At the HSE06 on r²SCAN+rVV10 geometries level, a free-standing (001) slab of polar orthorhombic (Pca21) Hf0.5Zr0.5O2 with 6 cation layers (polar axis c, Hf and Zr in alternate planes, with 1 × (O added as a peroxide) on each face per 26 Å² cell, faces named by its polarization as cut) (remark: not checked against measurements) shows an E_rel of the parent crystal (reference: bulk monoclinic P21/c) of 67.1 meV per cation.

At the ωB97M-V//r²SCAN+rVV10 level, HfCl4 on AlN(0001) with 0.75 F per top Al atom (coverage 1.00 per nm², intact) (remark: not checked against measurements; the slab has an unscreened polarization field; a bond of the surface opens) shows an adsorption energy (negative if bound) of -3.35 eV.